DFT results

r2SCAN gives the Au_V defect in CV2 [P-3m1] (site fraction 1/18) a density of states N(E) averaged over approximately E_F ± 0.4 eV of 0.514 states/eV per atom. r2SCAN gives the In_Rh defect in WRh3 [P6_3/mmc] (site fraction 1/18) (remark: doubtful: the average over energy may be far from the value at the Fermi level itself, and can even change the other way) a density of states N(E) averaged over approximately E_F ± 0.4 eV of 0.675 states/eV per atom.